r2SCAN gives Ba6SnNb4O18 (R-3m) (at 300 K) a median free path (heat carriers) of 26 nm, a median speed (heat carriers) of 2.7 km/s and a median lifetime (heat carriers) of 9.0 ps.
r2SCAN gives SrGa2(P2O7)2 (#2) (temp. 600 K) a frequency below which heat is carried in 100 nm grains (50%) of 100 cm-1 and a frequency below which heat is carried in 100 nm grains (90%) of 403 cm-1.
r2SCAN gives BiGaTeO6 (#149) (temp. 600 K) a lattice thermal conductivity within one 100 nm grain (a) of 2.6 W/(m K), a lattice thermal conductivity within one 100 nm grain (b) of 2.6 W/(m K) and a lattice thermal conductivity within one 100 nm grain (c) of 2.1 W/(m K).
r2SCAN gives HfSnF6 (#225) (remark: has imaginary modes) a highest polar longitudinal frequency of 553 cm-1.